| Compound | Space group | System | Theory | Remark | Result |
|---|---|---|---|---|---|
| tetragonal ZrSc4 | I4/m, no. 87 | - | r²SCAN+SOC | doubtful: it includes the strain energy of another functional's geometry | ΔEf 0.0 eV atom⁻¹ |
| monoclinic Mg3SeS2 | Pm, no. 6 | - | MS1 | - | direction-averaged hole mass mh (harmonic mean) 0.874 m0; ΔH_mix relative to MgSe (R3m) and MgS (R3m) 8.490 meV atom⁻¹ |
| tetragonal Al2AgTi | I-4m2, no. 119 | neutral vacant silver site, supercell size: 36 atoms | r²SCAN+SOC | - | density of states within about 0.4 eV of the Fermi energy 0.751 states/eV per atom |
| monoclinic In2BaO4 | P21/m, no. 11 | indium-site silicon (site 1 of 2), on 1 of 8 sublattice sites | hybrid DFT (HSE06) | doubtful: it includes the strain energy of another functional's geometry | substitutional energy -0.3 eV |
| tetragonal Mg2NaRbP2 | P4mm, no. 99 | rubidium-site cesium, on 1 of 8 sublattice sites | hybrid DFT (HSE06) | - | theoretical largest energy gap near the Fermi level 1.913 eV; theoretical E_gap (HOMO-LUMO) 1.913 eV |
| Mg4HfZrPb2 | P4/mmm | - | DFT (r2SCAN) | - | density of states within about 0.4 eV of the Fermi energy 0.453 states/eV per atom; ΔH_mix relative to Mg2HfPb (P4/mmm) and Mg2ZrPb (P4/mmm) -0.335 meV atom⁻¹ |
| rock-salt chromium nitride | Fm-3m, no. 225 | - | PBEsol+DMFT | not the ground state | theoretical band gap 0.0 eV |
| trigonal IrBaSbO6 | P312, no. 149 | - | vdW-DF-cx | - | maximum site-projected spin moment 1.092 Bohr magnetons |
| rhombohedral WNbTa2C3 | R3m, no. 160 | neutral tantalum-on-tungsten antisite, relative to the pure elements, supercell of 28 atoms | hybrid DFT (HSE06) | doubtful: it includes the strain energy of another functional's geometry | E_form -1.4 eV |
| hexagonal magnesium boron nitride (Mg3BN3) | P63/mmc, no. 194 | magnesium-site manganese (3-fold site), on 1 of 24 sublattice sites | r²SCAN+rVV10 | - | substitutional energy 1.2 eV |
| SrWO4 | C2/c | V substituting for Sr, 1 in 4 | DFT (r2SCAN) | - | theoretical largest energy gap near the Fermi level 2.635 eV; theoretical E_gap (HOMO-LUMO) 1.665 eV |
| hexagonal RuLa(11-20) | P63/mmc, no. 194 | 9.7 Å slab | rev-vdW-DF2 | doubtful: it includes the strain energy of another functional's geometry | surface energy per unit area 1.2 J m⁻² |
| ZrMnPt2 | P4/mmm | neutral Pt-on-Zr antisite, 32-atom cell | DFT-PBEsol | - | density of states within about 0.4 eV of the Fermi energy 0.602 states/eV per atom; electron spin polarization in an energy window around EF -52.27 %; net magnetic moment of the simulation cell (spin only) 25.93 Bohr magnetons; maximum site-projected spin moment 3.325 Bohr magnetons |
| cubic SnTiBa2O6 | Fm-3m, no. 225 | barium-site lead, on 1 of 8 sublattice sites | DFT (r2SCAN) | - | substitutional energy 4.5 eV |
| monoclinic Ag2SrTe2 | C2/c, no. 15 | - | r²SCAN+D3(BJ)-ATM | - | ΔEf -0.8 eV atom⁻¹ |
| monoclinic VNbSb4 | Cm, no. 8 | niobium-site hafnium, on 1 of 6 sublattice sites | optB88-vdW | doubtful: it includes the strain energy of another functional's geometry | substitutional energy -0.4 eV |
| tetragonal AlSc4Mg3(110) | P4/mmm, no. 123 | 7.4 Å slab | DFT (LDA) | - | theoretical band gap 0.0 eV |
| trigonal Pd8Ca3Ba | P3m1, no. 156 | neutral calcium-on-palladium antisite (site 1 of 4), relative to the pure elements, supercell of 36 atoms | r²SCAN+SOC | - | E_form 0.7 eV |
| CrB-type titanium monoboride(100) | - | 6.5 Å slab | hybrid DFT (HSE06) | - | work function Φ 3.8 eV |
| monoclinic ScLiI4 | C2/m, no. 12 | 2D slab, 2-layer-thick film | HSE06+D3 | - | theoretical smallest direct gap 2.639 eV |
| rhombohedral NbCrCN(11-20) | R3m, no. 160 | 6.1 Å slab | DFT (r2SCAN) | - | density of states within about 0.2 eV of the Fermi energy 0.299 states/eV per atom; electron spin polarization in an energy window around EF -8.24 %; maximum site-projected spin moment 2.869 Bohr magnetons |
| Pd2Cr3 | - | slab model of the (110) surface, thickness ~8 Å, V replacing the outermost Cr atoms | DFT (r2SCAN) | - | work function Φ 4.8 eV |
| tetragonal WTi2(110) | I4/mmm, no. 139 | 11.3 Å slab | hybrid DFT (HSE06) | - | work function Φ 4.7 eV |
| tetragonal Sn3GaRh4La2 | P-4m2, no. 115 | neutral gallium-on-lanthanum antisite, supercell size: 30 atoms | DFT (r2SCAN) | - | average outward displacement of the defect's nearest neighbors -0.068 Å; max. displacement of host atoms 1.592 Å |